Calculated properties

Formula & Space group & System & Theory & Remark & log10 permeability in atoms/(m·s) at 100 °C \\
\hline
Mo$_2$C & #60 & B$_{\mathrm{i}}$ diffusion, parallel to [001], where diffusion is fastest, B$_2$H$_6$ and H$_2$ partial pressures of 1 bar each, dilute-solution approximation, ignoring compound formation & r2SCAN+rVV10 + harmonic transition-state theory on rescaled r2SCAN geometries and vibrations & not checked against measurements; one saddle of the network is mostly a move of host atoms, with an assumed prefactor & -9.6 \\